r²SCAN+rVV10 predicts that the reaction Hf(NEtMe)4 → C12H31HfN4* + H* (by C-H scission; Hf(NEtMe)4 = tetrakis(ethylmethylamido)hafnium) at a full inhibitor layer of ethanol (bound by EtOH → C2H5O* + ½ H2; 5.7 per nm²), less one molecule per cell, on bare Ru(0001) surface (1.57 nm² supercell) has a Bader atomic charge of the Ru atom taking part in the reaction, at the transition state of 0.11 e, a Bader atomic charge of the C atom taking part in the reaction, at the transition state of -0.18 e and a Bader atomic charge of the H atom taking part in the reaction, at the transition state of -0.06 e.